DFT results

* Ti4Rh3 in I4/mmm: DFT-r2SCAN magnetic moment 0.00 μB/atom
* In11O24Sb3 in P1: DFT-r2SCAN density 7.17 g/cm³, energy above competing phases 18 meV/atom, cohesive energy 4.46 eV/atom
* Ag11CaF72V12 in C2/m: DFT-HSE06 computed band gap 0.00 eV
* Al2CN2Ti5 in R-3m: DFT-r2SCAN volume 12.7 Å³/atom
* VCo4Ga3 in I4/mmm: DFT-r2SCAN shear modulus 90 GPa, Young's modulus 234 GPa
* Al3BC in P63/mmc: DFT-r2SCAN magnetic moment 0.00 μB/atom
* DyFeO3 (dysprosium ferrite) in Pnma, interstitial O: r2SCAN+U (remark: 4f moments left out) binding energy of one added O atom -1.66 eV, volume that one added O atom takes up 10.6 Å³, change of the cell's net moment with one O atom added 0.00 μB, size of the change of volume on adding one O atom 10.61 Å³
* YSc7In24S48 in R3: r2SCANh computed band gap with spin-orbit coupling 2.45 eV, density 4.43 g/cm³, energy above competing phases 43 meV/atom
* Mg3Rh3Ga in I4mm: DFT-r2SCAN volume 15.2 Å³/atom
* F48Ge3NiS8 in C2/m: r2SCAN+rVV10 density 2.92 g/cm³, energy above competing phases 57 meV/atom, cohesive energy 3.42 eV/atom
* O6PbSnTi2 in Amm2, element: O: r2SCAN-L mean shielding of ¹⁷O -251 ppm, spread of ¹⁷O's shielding between its sites 338 ppm
* Ir4Nd11Tl9 in Cmmm, (010) facet: DFT-r2SCAN surface energy 0.97 J/m2